We ran HSE06 on AuCa2Ir2Ru (space group C2/m) (remark: doubtful: the cell and its end members may not have kept one structure) and found that its mixing energy relative to CaIrAu and CaIrRu in the Imma structure is -7.643 meV/atom.